Computed values

adsorbate-free Ir (111) facet, surface Ir atom (bonded to 9 Ir, and to C of the adsorbate; 0.1 Å above the adsorbate-free surface's top heavy atom; one of 2 alike) beside intact adsorbed CoCp2, coverage 0.98 per nm² / r2SCAN on r2SCAN+rVV10 geometries (remark: partly dissociated, with a bond stretched by over 18%; may be in another magnetic state) / Bader charge of Ir (ground state) 0.04 e / Bader charge of Ir (with the core hole, counting its charge) -0.13 e / range of the initial-state Ir 4f7/2 shifts over the like atoms (highest less lowest) 0.07 eV